Calculated properties

6H-ZnBa3Sb2O9, 300 K | r²SCAN | 3rd-order/2nd-order force ratio in percent for thermal displacements with classical statistics: 16 | percentage contribution of four-phonon processes to the scattering of heat-carrying phonons: 21 | tunnelling contribution as a percentage of thermal conductivity: 23